Within RPBE on rescaled PBEsol geometries, the step edge parallel to [1-11] between (110) terraces of MoSi2 (molybdenum disilicide) (C11b, no reconstruction, single-height step) (remark: the same calculation in r2SCAN+rVV10 missed its lab check; not converged with the slab's thickness or the k-mesh) is found to have a step energy per unit length normalized to that of the step along [1-10] of 2.15.